Simulation summary

r²SCAN run on Si6CSn3Ge2 (Cm) (remark: doubtful: it includes the strain energy of another functional's geometry) finished: energy relative to the composition-weighted average of Si6CSn5 and Si6CGe5 in their Cm forms = 92.28 meV atom⁻¹